DFT results

r²SCAN predicts that tetragonal pentatungsten trisilicide (I4/mcm) (structure type W5Si3, shear plane (010), shear direction [001], other σ_ij = 0) has a linear-elastic shear modulus of 115 GPa.

r²SCAN gives cubic indium(III) antimonide (F-43m) ((111)[11-2] shear loading, all other σ_ij = 0) a linear-elastic shear modulus of 17.9 GPa.

r²SCAN gives Ag3Sn (Pmmn) (D0a structure, axes b < c < a, in shear on (010) along [001], other stresses relaxed) a linear-elastic shear modulus of 31 GPa.

r²SCAN predicts that hexagonal indium(III) nitride (P6_3mc) (WZ, (0001)[2-1-10] shear loading, other σ_ij = 0) has a linear-elastic shear modulus of 51 GPa.

r²SCAN+rVV10 predicts that hexagonal boron nitride (P6_3/mmc) (layered hexagonal polymorph, sheared along [1-100] on (0001) planes, other stresses relaxed) has a linear-elastic shear modulus of 6.2 GPa.